DFT results

rSCAN run on orthorhombic Mo3 Re1 S8 (Imm2), ε_biax = +1.5% in the (010) plane finished: DOS near E_F (about ±0.4 eV) = 0.243 states/eV per atom
PBE+D3(BJ) run on hexagonal S4 Se4 W3 Zr1 (P-6m2), ε_biax = +1.2% in the (0001) plane finished: V/N = 19.8 A^3/atom